Simulation summary

With r²SCAN, we obtain for Zr2TaRu6Zn3 in Cmmm a ρ_calc of 10.72 g/cc, an average distance from each atom to its closest neighbor of 2.649 angstrom, a cell parameter a of 4.498 angstrom, a lattice parameter b of 13.52 angstrom, a length of lattice vector c of 5.940 angstrom and an average distance from the Zn site to its first coordination shell of 2.803 angstrom.
Calculations on NaBaOH in P4/nmm with r²SCAN yield a ρ_calc of 4.286 g/cc, an average distance from each atom to its closest neighbor of 2.276 angstrom, a cell parameter a of 4.042 angstrom, a length of lattice vector c of 8.408 angstrom and an average of the 5 shortest interatomic distances from the Na site of 2.195 angstrom.
With rVV10, we obtain for monoclinic Bi₃F₄O₄Sb in Cm, #8 a ρ_calc of 8.098 g/cc, an average distance from each atom to its closest neighbor of 2.295 angstrom, a cell parameter a of 7.690 angstrom, a lattice parameter b of 7.581 angstrom, a length of lattice vector c of 7.308 angstrom and a conventional unit cell angle β of 121.2 deg.
Calculations on tetragonal AgPdSn₂ in P4/mmm, #123 with r²SCAN yield a ρ_calc of 9.153 g/cc, an average distance from each atom to its closest neighbor of 2.948 angstrom, a cell parameter a of 3.230 angstrom, a length of lattice vector c of 7.856 angstrom and an average of the 12 shortest interatomic distances from the Pd site of 2.996 angstrom.
Calculations on zinc-blende mercury telluride (uniaxial [110] strain of -1.5%) with r²SCAN yield a ρ_calc of 7.692 g/cc, an average distance from each atom to its closest neighbor of 2.844 angstrom, a shortest Te nearest-neighbour distance of 2.844 angstrom, a distance from tellurium to the furthest atom in its first coordination sphere of 2.846 angstrom and a strain averaged over the two transverse directions of 0.519 %. Experiment gives unstrained HgTe (F-43m) a density of 8.079 g/cm³ (single crystal, 290 K).
With r²SCAN, we obtain for tetragonal Mo₅TaV₂ in I4/mmm, #139 a ρ_calc of 10.35 g/cc, an average distance from each atom to its closest neighbor of 2.708 angstrom, a cell parameter a of 6.249 angstrom, a length of lattice vector c of 6.264 angstrom and an average of the 8 shortest interatomic distances from the V site of 2.708 angstrom.
With r²SCAN, we obtain for Ni2PbO4 in Fd-3m a ρ_calc of 7.898 g/cc, an average distance from each atom to its closest neighbor of 2.055 angstrom, a cell parameter a of 8.678 angstrom and an average of the 4 shortest interatomic distances from the Pb site of 2.107 angstrom.
Calculations on monoclinic GaInS₃ in P2₁/m, #11 with rVV10 yield a ρ_calc of 3.893 g/cc, an average distance from each atom to its closest neighbor of 2.372 angstrom, a cell parameter a of 6.366 angstrom, a lattice parameter b of 3.782 angstrom, a length of lattice vector c of 10.19 angstrom and a conventional unit cell angle β of 102.6 deg.
Calculations on cubic Ba₂NbO₆Zr in Fm3̄m, #225 with r²SCAN yield a ρ_calc of 6.437 g/cc, an average distance from each atom to its closest neighbor of 2.223 angstrom, a cell parameter a of 8.303 angstrom and an average of the 6 shortest interatomic distances from the Nb site of 2.035 angstrom.
Calculations on Hf2B3C in Imm2 with r²SCAN yield a ρ_calc of 11.58 g/cc, an average distance from each atom to its closest neighbor of 1.980 angstrom, a cell parameter a of 3.045 angstrom, a lattice parameter b of 7.181 angstrom, a length of lattice vector c of 5.268 angstrom and an average of the 12 shortest interatomic distances from the Hf site of 2.512 angstrom.
With PBEsol, we obtain for orthorhombic Cs₂Fe₄SSe₃ in Amm2, #38 a ρ_calc of 6.281 g/cc, an average distance from each atom to its closest neighbor of 2.452 angstrom, a cell parameter a of 5.314 angstrom, a lattice parameter b of 5.314 angstrom, a length of lattice vector c of 14.20 angstrom and an average of the 4 shortest interatomic distances from the Fe site of 2.254 angstrom.
With r²SCAN, we obtain for rhombohedral Ag₄P₂Sr in R3̄m, #166 a ρ_calc of 6.939 g/cc, an average distance from each atom to its closest neighbor of 2.693 angstrom, a cell parameter a of 4.474 angstrom, a length of lattice vector c of 24.07 angstrom and an average distance from the Ag site to its first coordination shell of 2.820 angstrom.
Calculations on orthorhombic IrNb₂V in Ama2, #40 with r²SCAN yield a ρ_calc of 11.18 g/cc, an average distance from each atom to its closest neighbor of 2.575 angstrom, a cell parameter a of 5.067 angstrom, a lattice parameter b of 7.099 angstrom, a length of lattice vector c of 7.085 angstrom and a mean bond length at the Nb site for 14-fold coordination of 2.927 angstrom.
With r²SCAN, we obtain for cubic Co₂GeSi₃ in Pn3̄m, #224 a ρ_calc of 5.867 g/cc, an average distance from each atom to its closest neighbor of 2.329 angstrom, a cell parameter a of 5.378 angstrom, a mean bond length at the Si site for 4-fold coordination of 2.329 angstrom and a mean bond length at the Ge site for 4-fold coordination of 2.329 angstrom.
With r²SCAN, we obtain for rhombohedral Hg₄S₂Te₃Zn in R3m, #160 a ρ_calc of 7.237 g/cc, an average distance from each atom to its closest neighbor of 2.641 angstrom, a cell parameter a of 4.399 angstrom, a length of lattice vector c of 53.99 angstrom and an average of the 4 shortest interatomic distances from the Hg site of 2.710 angstrom.
With r²SCAN, we obtain for monoclinic As₅GaSb₄ in Cm, #8 a ρ_calc of 4.404 g/cc, an average distance from each atom to its closest neighbor of 2.523 angstrom, a cell parameter a of 15.30 angstrom, a lattice parameter b of 3.886 angstrom, a length of lattice vector c of 13.68 angstrom and a conventional unit cell angle β of 120.3 deg.
Calculations on rhombohedral Bi₂Ge₂Se₅ in R3m, #160 with r2SCAN+rVV10 yield a ρ_calc of 6.641 g/cc, an average distance from each atom to its closest neighbor of 2.768 angstrom, a cell parameter a of 4.017 angstrom, a length of lattice vector c of 51.43 angstrom and an average distance from the Se site to its first coordination shell of 2.893 angstrom.
Calculations on rhombohedral GaIn₂N₅Y₂ in R3̄m, #166 with HSE06 yield a ρ_calc of 7.203 g/cc, an average distance from each atom to its closest neighbor of 2.314 angstrom, a cell parameter a of 3.329 angstrom, a length of lattice vector c of 39.44 angstrom and an average of the 6 shortest interatomic distances from the Ga site of 2.241 angstrom.
With r²SCAN, we obtain for rhombohedral SrZn in R3̄m, #166 a ρ_calc of 3.684 g/cc, an average distance from each atom to its closest neighbor of 2.950 angstrom, a cell parameter a of 4.488 angstrom, a length of lattice vector c of 23.72 angstrom and an average of the 3 shortest interatomic distances from the Zn site of 2.591 angstrom.
Calculations on monoclinic Hg₃S₂Se in C2/c, #15 with r²SCAN yield a ρ_calc of 7.643 g/cc, an average distance from each atom to its closest neighbor of 2.389 angstrom, a cell parameter a of 7.335 angstrom, a lattice parameter b of 13.23 angstrom, a length of lattice vector c of 7.299 angstrom and a conventional unit cell angle β of 113.9 deg.
Calculations on Li5CdCu4 in Cmmm with r²SCAN yield a ρ_calc of 4.665 g/cc, an average distance from each atom to its closest neighbor of 2.578 angstrom, a cell parameter a of 3.762 angstrom, a lattice parameter b of 20.10 angstrom, a length of lattice vector c of 3.778 angstrom and an average of the 12 shortest interatomic distances from the Cd site of 2.907 angstrom.
With HSE06, we obtain for SrAlInSnO6 in R3 a ρ_calc of 6.080 g/cc, an average distance from each atom to its closest neighbor of 2.020 angstrom, a cell parameter a of 5.350 angstrom, a length of lattice vector c of 14.68 angstrom, a mean bond length at the In site for 6-fold coordination of 2.195 angstrom and a mean bond length at the Al site for 6-fold coordination of 1.958 angstrom.
With r²SCAN, we obtain for CdZn3Se3Te in P3m1 a ρ_calc of 5.440 g/cc, an average distance from each atom to its closest neighbor of 2.506 angstrom, a cell parameter a of 4.158 angstrom, a length of lattice vector c of 13.72 angstrom and an average of the 4 shortest interatomic distances from the Cd site of 2.623 angstrom.
Calculations on orthorhombic BaCuLaSe₃ in Cmcm, #63 with HSE06 yield a ρ_calc of 5.668 g/cc, an average distance from each atom to its closest neighbor of 2.712 angstrom, a cell parameter a of 4.301 angstrom, a lattice parameter b of 14.05 angstrom, a length of lattice vector c of 11.18 angstrom and an average of the 6 shortest interatomic distances from the La site of 2.990 angstrom.